Q: What does PBE+D3(BJ) give for VHfTaSe6 (space group R3, No. 146)?
A: The ΔE_f is -0.91 eV/atom.